compound & symmetry & case & theory & remark & result \\
\hline
HfF$_{4}$ (100) surface & - & reaction Hf* + 4 F* + C2H6(g) → Hf vacancy + HfF3(C2H5)(g) + HF(g) at a top Hf atom (originally bonded to 6 F), 1.52 nm² supercell & rev-vdW-DF2//r²SCAN+rVV10 & r2SCAN+rVV10 missed its lab check on which materials etch & overall ΔE per removed atom 4.96 eV \\
bare W(110) surface & - & C atom (in C2H4O; bonded to O and C, and to 3 W of the surface) of reacted acetic acid (split into C2H4O (on W) and O (on W)), adsorbate coverage of 0.88 per nm² & RPBE ΔSCF on r²SCAN+rVV10 geometries & not checked against measurements; other products may be lower & C 1s core-level shift relative to C bonded to 2 O and one C in gas-phase AcOH after adding the work function of the adsorbate-free surface -5.48 eV \\
AlAs & - & boron diffusing interstitially, path: the lowest for long-range travel, charge +1 & hybrid DFT (HSE06) & not checked against measurements & migration barrier 0.41 eV \\
baddeleyite-type HfO$_{2}$ & - & V$_\text{O}$-C$_\text{O}$ complex, charge -1, spin 1/2, on the O site with 4 Hf at a mean 2.20 Å and the O site with 3 Hf at a mean 2.08 Å, about C1 symmetry, nucleus: Hf with 6 O at 2.09 to 2.29 Å and 1 C at 2.17 Å, 6.12 Å from the atom with the most spin & hybrid DFT (HSE06) & hardly checked against measurements for such a metal; the orbital term is left out, and may be large; the isotropic part lacks core polarization & ¹⁷⁷Hf principal hyperfine coupling constant (smallest in magnitude) 26.5 MHz; ¹⁷⁷Hf HFC principal value A$_{ii}$ (second largest in magnitude) 27.3 MHz; ¹⁷⁷Hf HFC principal value A$_{ii}$ (greatest in magnitude) 30.9 MHz \\
gaseous Ir(C4H6)⁻ & - & singlet, anion of: (butadiene)iridium & PBE0-D3(BJ)//ωB97X-D3(BJ) & - & singlet–triplet electronic energy gap (E$_{T}$ − E$_{S}$) 0.27 eV \\
hydroxylated α-cristobalite SiO$_{2}$(101) with 4.9 single silanols per nm² & - & reaction O-Hf(C5H5)(NMe2)2* + H2O → O-Hf(NMe2)2(OH)* + CpH (co-reactant's ligand exchange; following O-H* + HfCp(NMe2)3 → O-Hf(C5H5)(NMe2)2* + HNMe2; the grafted Hf is bonded to one O of the surface), 1.63 nm² supercell & ωB97M-V//r²SCAN+rVV10 & r2SCAN+rVV10 missed its lab check on barriers; a higher saddle may lie on the way & activation barrier relative to the adsorbed state 1.22 eV; apparent activation energy (TS relative to the separated reactants) 0.52 eV; ΔE‡_rev (adsorbed products) 0.78 eV \\
gas-phase reaction Rh(EtCp)(C2H4)2 → Rh(EtCp)(C2H4) + C2H4 & - & - & CCSD(T)//PBE0-D3(BJ) & not checked against measurements & bond dissociation enthalpy at 298 K 170.5 kJ/mol \\
diamond-cubic Ge & Fd-3m & B on Ge's site next to a vacancy of Ge, at the measured lattice, charge 0, spin 1/2, about Cs symmetry, nucleus: B with 3 Ge at 2.08 Å, part of the defect, 4.39 Å from the atom with the most spin & DD-PBE0 on HSE06 geometries & sensitive to the k-mesh & ¹¹B isotropic HFCC 2.66 MHz; b(¹¹B) (A∥ = a + 2b) 0.52 MHz; C$_{Q}$(¹¹B) 3.04 MHz; ∫(ρ↑ − ρ↓) dV over the atom's Voronoi cell 0.008 electrons \\
inner-sphere complexation of [MnF(H$_{2}$O)$_{5}$]²⁺ with F⁻ in water to give [MnF$_{2}$(H$_{2}$O)$_{4}$]⁺ and H$_{2}$O & - & - & PBE0-D3(BJ)/SMD//B3LYP-D4 with no outer waters & the same calculation in ωB97M-V/SMD missed its lab check; the method's mean absolute error on like measurements is 8.8 log units & decadic logarithm of the complexation constant at 25 °C 25.1 \\
surface site with coordination number 5 on α-AlF$_{3}$(01-12) & - & reaction Al* + F* + Hacnac(g) → Al(acnac)* + HF(g) (acnac = 4-iminopent-2-en-2-olate) at a top Al atom (originally bonded to 5 F), 1.92 nm² supercell & rev-vdW-DF2//r²SCAN+rVV10 & not checked against measurements & reaction energy of ligand uptake -0.86 eV \\
non-crystalline InGaZnO$_{4}$ & - & Zn atom (neighbours O at 1.95, 1.96 and 2.01 Å; H at 1.64 Å; nearest metal Ga at 2.83 Å; 1.64 Å from the defect) at interstitial H (charge -1; as H on metal; nearest metals Zn at 1.7 Å, Ga at 1.7 Å, Ga at 3.1 Å, In at 3.4 Å and In at 3.4 Å) & DFT (r2SCAN) & such values missed their lab check; a learned potential made the glass; usually not the lowest form at this charge; includes a lasting rearrangement of the glass & QCC C_Q for Zn-67 20.9 MHz; electric field gradient asymmetry parameter 0.73 \\
CoSi2 & Fm-3m & Ar on Co's site & DFT (PBEsol) & not checked against measurements & formation energy relative to the most stable Ar site in the extreme Co-rich limit, where a native defect has zero formation energy 0.00 eV; formation energy relative to the most stable Ar site in the extreme Si-rich limit, where a native defect has zero formation energy 0.00 eV; formation energy above that of the most favorable Ar site, for chemical potentials at the middle of their allowed range 0.00 eV \\
W(110) (clean) vs. a-SiO$_{2}$ (4.1 OH nm⁻²) & - & initial uptake of HfCl4 after the inhibitor CF3COOH (100 Pa; a full layer wherever it stays), precursor gas at 10 Pa & transition-state theory on optB88-vdW//r²SCAN+rVV10 (no better than guessing on published processes) & r2SCAN+rVV10 missed its lab check on sticking probabilities; first steps on ideal surfaces, not a film's selectivity; one patch of a glass that a learned potential made; the slab has a lower form; this approach missed its lab check on selectivity; uptake on W(110) is rough & log10[uptake rate on W(110) / uptake rate on SiO$_{2}$] at 150 °C -0.8 \\
vacant O site in a stack of (010)-oriented monoclinic HfO$_{2}$ between TiN(001) contacts with 7.5×10¹⁴ more O atoms per cm² & - & in m-HfO$_{2}$, 4.4 Å from the outermost atomic plane of the electrode at interface 2, coordinated by 3 Hf, 9.4×10¹³ cm⁻² & hybrid DFT (HSE06) & one site in one model; far spins add noise; not checked against measurements & E$_{f}$(E$_{F}$,electrode) relative to molecular O$_{2}$ 4.67 eV; E(O in the electrode on an inner N site, that N displaced towards or into the interface) − E(O at this site) 4.09 eV; scavenging energy for moving this site's O into an existing N vacancy in the electrode (negative = favourable) -0.08 eV; reaction energy for moving this site's oxygen atom to the nearer interface (negative = exothermic) 2.40 eV \\
bare Mo(110) & - & reaction MoOCl4 → MoOCl3* + Cl* at a full inhibitor layer of butanethiol (bound by BuSH → C4H9S* + ½ H2; 5.9 per nm²), less one molecule per cell,, 1.54 nm² cell & r²SCAN+rVV10 & not checked against measurements; an unconfirmed saddle; the inhibitors move aside, over an unknown barrier & apparent barrier (transition state vs. separated reactants) -4.88 eV; activation energy from the adsorbed state 0.14 eV \\
gas-phase reaction Co2Cl4 → 2 CoCl2 & - & - & ωB97M-V//PBE0-D3(BJ) & not checked against measurements; spin-contaminated; a ground state's spin is unsure & dissociation enthalpy ΔH$_{diss}$ at 298 K 121.9 kJ/mol \\